PBEsol ΔSCF on r2SCAN+rVV10 geometries gives an O atom (bonded to C and Al; accepting an H bond from O; one of 3 alike) of intact adsorbed Al(OiPr)3 on hydroxylated α-Al2O3(0001), with 15.3 bridging OH per nm² (coverage 0.73 per nm²) (remark: not checked against measurements) a core-level O 1s binding-energy shift (relative to O bonded to C and Al in gaseous Al(OiPr)3) of -1.34 eV.
PBEsol ΔSCF on HSE06 geometries gives an O atom (bonded to 2 Hf at 2.12 to 2.20 Å and 2 Zr at 2.15 to 2.21 Å; 2.4 Å from the defect's centre; 5.2 Å into the orthorhombic Hf0.5Zr0.5O2 from the interface) at an O vacancy (charge -2; 5.9 Å into the orthorhombic Hf0.5Zr0.5O2 from the interface) in a stack of o-Hf₀.₅Zr₀.₅O₂(100)/a-SiO₂ heterostructure (remark: atoms' shifts narrowly missed their lab check; one small model of the interface; the alloy is an ordered stand-in) an O 1s chemical shift relative to the same atom in the absence of the defect of -0.19 eV, an O 1s binding-energy shift excluding final-state screening, vs. the same atom with no defect of -0.11 eV and a final-state (screening) contribution to the O 1s binding energy shift relative to the same atom in the defect-free structure of -0.08 eV.
r2SCAN ΔSCF on HSE06 geometries predicts that an O atom (bonded to 1 H at 0.99 Å and 2 Hf at 2.19 Å; bonded to the added H; 6.0 Å into the amorphous HfO2 from the other interface) at interstitial H (charge +1; 5.8 Å into the amorphous HfO2 from the interface) in a stack of a-HfO₂ on a-SiO₂ (remark: atoms' shifts narrowly missed their lab check; one small model of the interface) has an O 1s chemical shift relative to the same atom in the absence of the defect of 1.32 eV.
PBEsol ΔSCF on r2SCAN+rVV10 geometries gives an O atom (in H2IO3Si; bonded to 2 O) of the adsorbed product of the step O-SiH2I* + O3 → O-SiHI(OOOH)* (earlier: SiH2I2 binds at O-H and loses I as HI) on SiO₂(101) (α-cristobalite, single SiOH: 4.9 nm⁻²) (coverage 0.61 per nm²) (remark: not checked against measurements; the product may have lower forms; less sure, as electrons probably drifted into a level that the hole pulls down) a core-level O 1s binding-energy shift relative to O bonded to 2 O in gaseous O₃ of -6.05 eV.
PBEsol ΔSCF on HSE06 geometries predicts that an O atom (bonded to 3 Al at 1.79 to 1.93 Å; 2.5 Å from the defect's centre; 4.6 Å into the amorphous Al2O3 from the interface) at an O vacancy (charge 0; 4.3 Å into the amorphous Al2O3 from the interface) in a stack of Al2O3 on Si(001) (remark: atoms' shifts narrowly missed their lab check; one small model of the interface) has an O 1s chemical shift relative to the same atom in the absence of the defect of 0.07 eV, an O 1s binding-energy shift excluding final-state screening, vs. the same atom with no defect of 0.30 eV and a final-state (screening) contribution to the O 1s binding energy shift relative to the same atom in the defect-free structure of -0.23 eV.
HSE06 ΔSCF predicts that an O atom (bonded to 3 Al at 1.80 to 1.89 Å; 4.8 Å into the amorphous Al2O3 from the interface) in a stack of a-Al₂O₃ on a-InGa₃Zn₂O₈ (remark: atoms' shifts narrowly missed their lab check; one small model of the interface) has a ΔBE(O 1s) vs. the amorphous Al₂O₃ interior mean of -0.57 eV.
r2SCAN ΔSCF gives Cr on Zr's site in monoclinic ZrO2 (space group P21/c) (charge +2, atom: O with 1 Cr at 1.74 Å and 3 Zr at 2.39 to 2.86 Å, 1.7 Å from the defect) (remark: such values missed their lab check; metastable, as the same atoms form a lower defect; the ground state's spin is unsure; less sure, as charge may have moved towards the hole) a ΔE_B(O 1s) relative to the same site in the perfect lattice of 0.75 eV, an O 1s core-level shift with respect to the site-averaged pristine bulk value of 0.97 eV and a ΔE_B(O 1s) due to final-state effects (vs. the same site in the pristine host) of -1.03 eV.
HSE06 ΔSCF gives an O atom (bonded to 3 Ga at 1.86 to 1.87 Å; 2.9 Å from the defect's centre; 3.3 Å into the amorphous InGa3Zn2O8 from the interface) at an O vacancy with added F (charge +1; 1.1 Å into the amorphous InGa3Zn2O8 from the interface) in a stack of a-HfO₂ on a-InGa₃Zn₂O₈ (remark: atoms' shifts narrowly missed their lab check; one small model of the interface; includes a wider rearrangement of the stack) an O 1s chemical shift relative to the same atom in the absence of the defect of 0.84 eV.